{"formula": "rhombohedral VCr3Te6", "sg": "R-3, No. 148", "xc": "revPBE", "magnetic moment [μB/atom]": 1.10}